[RPBE//r2SCAN+rVV10] β-Si3N4(0001) with surface group densities of 6.0 nm⁻² for NH2 and 6.0 nm⁻² for NH, etch step (*N)2HfF2 + H2O(g) → (*N)HfF2(OH) + *NH (H2O breaking the Hf-N back bond; once the site has reacted with 1 HF; Hf in place of the reacting Si atom; the site also has a dative bond to *NH; the site also has a dative bond to *NH2), lateral cell size: 1.50 nm² (remark: r2SCAN+rVV10 missed its lab check on barriers; a higher saddle may lie on the way): E_a (from the adsorbed state) = 1.77 eV, saddle-point energy relative to the separated-reactant asymptote = 1.56 eV, reverse activation energy = 2.21 eV
[r2SCAN ΔSCF on r2SCAN+rVV10 geometries] clean Mo(110) surface, C atom (bonded to 3 H and C; one of 2 alike) of intact adsorbed Ru(EtCp)2, surface coverage 0.89 nm⁻² (remark: its lab check passed, but had no case like this; partly dissociated, with a bond stretched by over 18%): binding energy E_b of the carbon 1s level with respect to the Fermi energy after calibration to one experimental line = 284.70 eV
[a collision-limit estimate on r2SCAN-D4//PBE0-D3(BJ)] the gas-phase reaction Zr(SiCl3)Cl3 → ZrCl3 + SiCl3 (remark: not checked against measurements): log₁₀ of the upper-bound high-pressure-limit rate coefficient in s⁻¹ at 200 °C = -5.3, log₁₀ of the upper-bound high-pressure-limit rate coefficient in s⁻¹ at 300 °C = -1.0, log₁₀ of the upper-bound high-pressure-limit rate coefficient in s⁻¹ at 400 °C = 2.1
[harmonic transition-state theory on r2SCAN+rVV10//rev-vdW-DF2] HCl* ⟶ Cl* + H* dissociation on the Si-terminated (111) facet of TiSi2 (C54 phase) (remark: the same calculation in rev-vdW-DF2 missed its lab check on barriers): log10(k_f/s⁻¹) at 200 °C = 11.3, log10(k_f/s⁻¹) at 300 °C = 11.3, log10(k_f/s⁻¹) at 400 °C = 11.3, common logarithm of the rate constant of the back reaction in s⁻¹ per site, at 300 °C and unit coverages = 2.8, common logarithm of the reaction probability per molecule striking the surface from the gas at 300 °C = -0.9
[scalar-relativistic CCSD(T)] neutral N atom interacting with a neutral Mn atom in vacuum, lowest electronic state found, head-on collision, vs. center-of-mass energy (remark: not checked against measurements): closest-approach distance at 1 eV = 1.287 Å, closest-approach distance at 3 eV = 1.213 Å, closest-approach distance at 10 eV = 1.076 Å, closest-approach distance at 30 eV = 0.907 Å, closest-approach distance at 100 eV = 0.710 Å, closest-approach distance at 300 eV = 0.539 Å
[a collision-limit estimate on ωB97M(2)//PBE0-D3(BJ)] gas-phase reaction Pt(iPr-fmd)2 → Pt(iPr-fmd) + iPr-fmd, iPr-fmd: N,N'-diisopropylformamidinato (remark: not checked against measurements): log₁₀ of the upper-bound high-pressure-limit rate coefficient in s⁻¹ at 200 °C = -29.7, log₁₀ of the upper-bound high-pressure-limit rate coefficient in s⁻¹ at 300 °C = -20.6, log₁₀ of the upper-bound high-pressure-limit rate coefficient in s⁻¹ at 400 °C = -14.3
[RPBE-D3(0) on r2SCAN+rVV10 geometries] single NO molecule on a pristine freestanding hexagonal SiO2 bilayer, in its physisorption well on the way out: total magnetization = 1 μB
[r2SCAN+rVV10 with HSE06 band edges] BiSbTe3 in P2/m, monoclinic, Ta incorporated on the Bi sublattice, atomically ordered alloy, growth limit most favourable to defect formation, tantalum and bismuth chemical potentials of -0.84 and -0.34 eV, respectively, measured from the elements (remark: an unsure finite-size correction; not checked against measurements): formation energy at the VBM for charge state +2 = 0.35 eV, formation energy at the VBM for charge state +1 = 0.80 eV, formation energy at the VBM for charge state 0 = 1.31 eV, formation energy with the Fermi level at midgap = 0.96 eV
[ωB97M-V//ωB97X-D3(BJ)] gas-phase dissociation TiPhCl3⁻ → TiCl3⁻ + Ph (remark: not checked against measurements): ΔE_diss(0 K) = 2.97 eV
[rev-vdW-DF2] decomposition of adsorbed RuCl2(CO)2 to adsorbed RuCl2(CO) and adsorbed CO on Ru(0001) with 5.9 preadsorbed Cl atoms per nm², periodic surface cell of 1.02 square nanometres (remark: the barrier may be too high, as the path starts above the reactants' lowest state; the saddle has no imaginary mode on a rigid slab; the barrier may be too low, as DFT didn't follow the whole path; an earlier saddle may be higher): length of the breaking Ru-C bond in the transition state = 2.75 Å, Bader charge on the adsorbate in the transition state (net) = -0.66 e, ZPE correction to E_a,fwd = -0.03 eV
[RPBE//r2SCAN+rVV10] initially bare monoclinic ZrO2(-111), after replacing 5.3 O per nm² by S, reaction O(surface) + 1/2 S2(g) → S(surface) + 1/2 O2(g), 1.33 nm² cell (remark: not checked against measurements): average reaction energy from zero to this coverage = 1.88 eV
[r2SCAN] CuAu-I Ga0.5Al0.5As, B incorporated on the Al sublattice, alloy with ordered site occupancies: minimum B–As interatomic distance in charge state 0 = 2.16 Å, Δr(B) from the lattice site, q = 0 = 0.01 Å
[r2SCAN] Ti2CN in I4_1/amd, tetragonal, Mo interstitial, alloy with ordered site occupancies: net Bader charge of molybdenum = 0.91 e, local magnetic moment on Mo = 0.0 μB, relaxation volume ΔV_rel = 25.1 Å3, nearest Mo–N separation = 1.91 Å, nearest Mo–C separation = 1.92 Å, nearest Mo–Ti separation = 2.06 Å
[transition-state theory on rev-vdW-DF2//r2SCAN+rVV10] a-Al2O3 with an OH site density of 7.2 sites/nm², reaction [C2H3O2]* + Mo(C6H6)2 → [C2H3O2]Mo(C6H6)* + C6H6 at a full inhibitor layer of acetic acid (bound by AcOH + OH* → C2H3O2* + H2O; 5.4 per nm²), 1.11 nm² supercell, gas pressure 10 Pa (remark: not checked against measurements; a structure isn't fully relaxed; from a constrained structure, not a true saddle; one patch of a glass that a learned potential made; the reference layer relaxed to a lower form; the slab has a lower form; with estimated vibrations): log₁₀ of the net reaction rate per surface site (s⁻¹) at 150 °C, side reactions ignored = -12.3, log₁₀ of the net reaction rate per surface site (s⁻¹) at 250 °C, side reactions ignored = -9.5, log₁₀ of the net reaction rate per surface site (s⁻¹) at 350 °C, side reactions ignored = -7.7
[HSE06] an O vacancy near the interface of amorphous Al2O3 on amorphous InGa3Zn2O8, 5.2 Å into the amorphous Al2O3 from interface 1, at a site bonded to 4 Al (remark: one site in one model; one charge is only metastable; a lower structure may be missing; this method missed its lab check): Fermi level above the amorphous InGa3Zn2O8 VBM at which charge states +2 and +1 have equal formation energy = 3.66 eV, trap depth below the conduction band of amorphous InGa3Zn2O8, +2/+1 transition = -0.80 eV, Fermi level above the amorphous Al2O3 VBM at which charge states +2 and +1 have equal formation energy = 3.31 eV, trap depth below the conduction band of amorphous Al2O3, +2/+1 transition = 2.13 eV, Fermi level above the amorphous InGa3Zn2O8 VBM at which charge states +2 and 0 have equal formation energy = 3.64 eV, trap depth below the conduction band of amorphous InGa3Zn2O8, +2/0 transition = -0.78 eV
[harmonic transition-state theory on r2SCAN+rVV10//rev-vdW-DF2] Br atom transfer from adsorbed SiBr3 to the Si-terminated NbSi2(10-12) surface, leaving SiBr2* (remark: the same calculation in rev-vdW-DF2 missed its lab check on barriers; no saddle was found on the path): log10(k_f/s⁻¹) at 200 °C = 11.9, log10(k_f/s⁻¹) at 300 °C = 12.2, log10(k_f/s⁻¹) at 400 °C = 12.4, common logarithm of the rate constant of the back reaction in s⁻¹ per site, at 300 °C and unit coverages = 7.4